{"formula": "B diffusion along the Σ19 (116)[1-10] symmetric tilt grain boundary in bcc Mo", "xc": "r2SCAN meta-GGA", "remark": "this method missed its lab check; may depend on the cell's width", "migration barrier of the interstitial B (along [33-1]) [eV]": 3.30}